DFT results

Task: estimate the r²SCAN result for the neutral aluminum vacancy in AlAu₂Sr₂ (space group C2/m, #12) (supercell of 30 atoms).
Answer: mean density of states in a window of roughly ±0.4 eV centred on E_F 0.593 states/eV per atom

Q: What does SCAN give for a neutral S interstitial in BiSF (space group P63mc) (24-atom cell, from the pure elements) (remark: doubtful: it includes the strain energy of another functional's geometry)?
A: The E_f is 0.84 eV.

Task: estimate the HSE result for FeHfScMg (space group P4mm, #99).
Answer: computed band gap E_g 0.00 eV

Q: What does GGA-PBEsol give for a neutral tantalum-on-aluminum antisite defect (site 1 of 2) in Al₄Ir₅Ta (space group P4/mmm, #123) (supercell of 40 atoms)?
A: The mean density of states in a window of roughly ±0.4 eV centred on E_F is 0.252 states/eV per atom.

Task: estimate the GGA-PBEsol result for ZnFeZr₂ (space group Cmmm, #65).
Answer: volume per atom 16.7 Å3/atom

Task: estimate the HSE result for a neutral C vacancy (site 3 of 4) in Ta7NbC8 (space group P2/m) (32-atom cell, from the pure elements) (remark: doubtful: it includes the strain energy of another functional's geometry).
Answer: E_f 0.60 eV

Task: estimate the PET-OMat-S (machine-learned potential) result for a phosphorus dopant on a carbon site in ZrHfCN (space group I-4m2, #119) (1 of 8 replaced).
Answer: ΔE_sub 1.25 eV

Q: What does HSE give for Ge substituting for Sn in Ag2ZnSnS4 (space group I-42m) (1 in 4)?
A: The unit-cell parameter a is 5.476 Å, the length of lattice vector c is 12.20 Å, the average distance from the dopant site to its 4 nearest neighbors is 2.248 Å and the change in average atomic volume is -1.607 %.

Q: What does GGA-PBEsol give for an atomically thin sheet of Ge₂Si₁₀H₃?
A: The EA is 3.84 eV.

Task: estimate the HSE result for K₃BP₂ (space group C2/c, #15).
Answer: computed band gap E_g 2.35 eV

Q: What does r2SCAN+SOC give for W₁₅Li (space group Cmmm, #65) (middle one of the dopant pairs) (remark: doubtful: it includes the strain energy of another functional's geometry)?
A: The defect–defect interaction energy (negative if attractive) is 0.309 eV.

Q: What does PET-OMat-S (machine-learned potential) give for Bi₂BaLi₄ (space group R-3m, #166)?
A: The formation energy from the elements is -0.67 eV atom⁻¹.